DFT results

rhombohedral CrSe2 (R3m, no. 160) by r2SCAN+rVV10 => average on-site harmonic force constant for chromium 212 N/m, average on-site harmonic force constant for selenium 133 N/m
perovskite CaTcO3 by r²SCAN => high-frequency edge of the phonon DOS 750 cm-1, first moment of the normalized phonon density of states 346 cm-1, Debye temperature from the mean phonon frequency 663 K, largest gap in the phonon spectrum 54 cm-1, E_ZPE 64.3 meV atom⁻¹, specific heat at constant volume at 298 K 0.524 J/(g K)